DFT results

1. MgO [Fm-3m], Pb on Mg's site, charge +1, spin 1/2, about Oh symmetry, nucleus: Pb with 6 O at 2.24 Å, part of the defect and with the most spin: HSE06 (remark: the isotropic part lacks core polarization) lead-207 (²⁰⁷Pb) principal hyperfine value, smallest in size 41607 MHz, ²⁰⁷Pb hyperfine tensor eigenvalue intermediate in absolute value 41607 MHz, ²⁰⁷Pb hyperfine principal component with the largest absolute value 41607 MHz